Simulation summary

crystal	symmetry	case	functional	remark	result
AgBaSbSe3	P21/m, no. 11	-	r2SCAN0	-	theoretical minimum direct energy gap 2.162 eV
Ba2Mg3Zn	R-3m	-	SevenNet-0 (machine-learned potential)	-	GH 9.42 GPa; isotropic Young's modulus in the Voigt–Reuss–Hill (VRH) scheme 24.61 GPa; stiffness matrix element C11 35.32 GPa; stiffness matrix element C12 15.47 GPa; stiffness matrix element C13 15.43 GPa; stiffness matrix element C33 27.95 GPa
CoAg2SnTe4	I-42m	-	SevenNet-l3i5 (machine-learned potential)	not the ground state	enthalpy of formation -0.06 eV per atom
oxide argyrodite Li6PO5Br	-	-	GGA-PBEsol	-	atomic volume 10.9 A^3/atom
NiIr5	P4/mmm, no. 123	-	HSE	-	atomic volume 13.4 A^3/atom
Al2Ni4ZrHf	P-6m2, no. 187	-	SG4	-	electronic DOS in a window of about ±0.2 eV centered on the Fermi energy 0.669 states/eV per atom
ScBC	P63/mmc, no. 194	-	r2SCAN+D3(BJ)-ATM	-	electronic DOS in a window of about ±0.2 eV centered on the Fermi energy 0.120 states/eV per atom; ħω_p (directional average) 4.705 eV; ωp (basal plane) 4.682 eV; Drude plasma frequency for light polarized along c 4.751 eV; ρ × λ (directional average) 18.33 10⁻¹⁶ Ω m²; ρ0λ within the basal plane 19.23 10⁻¹⁶ Ω m²
K2OsO2BrCl3	Fmm2	-	LDA	doubtful: the cell and its end members may not have kept one structure	formation energy referenced to the I4/mmm phases of K2OsO2Cl4 and K2OsO2Br4 2.295 meV/atom
SrCaCd2Sn2	P3m1	-	HSE	-	stiffness matrix element C33 59.91 GPa; stiffness matrix element C44 37.57 GPa; Hill-averaged Poisson ratio 0.204; aggregate compressional wave velocity VP 3.822 km s⁻¹; transverse wave speed cT in a polycrystalline solid 2.332 km s⁻¹; Debye temperature derived from elastic moduli 252.5 K
TiTe3 (titanium tritelluride)	P21/m, no. 11	pressurized to 8 GPa	r2SCAN+D3(BJ)	-	min. optical phonon freq. at Γ (imag. as negative) 47.53 cm-1
Sn2ZrHfS8	Cm, no. 8	-	r2SCAN+D3(BJ)	-	enthalpy of formation -1.24 eV per atom
ZnMg2O3	I4/mmm, no. 139	-	PET-MAD-S 1.6 (machine-learned potential)	-	average lattice thermal conductivity at 300 K 17.66 W/m·K; phonon thermal conductivity perpendicular to the c-axis at 300 K 19.37 W/m·K; isotopically pure lattice thermal conductivity κ_pure at 300 K, averaged over x, y and z 18.30 W/m·K
K2PbZrTe4	P2/m	-	GGA-PBEsol	-	bulk modulus 29 GPa
Zr4SiSn	I422	-	GGA-PBEsol	-	intrinsic resistivity at 300 K 26.5 μΩ cm
H3OI	R3m, no. 160	-	LDA	doubtful: it relaxed to a cell whose proportions differ from the given one's by over 8%	enthalpy of formation -0.97 eV per atom
Ga2SrP2	R-3m, no. 166	-	CAM-B3LYP	-	theoretical Eg 3.13 eV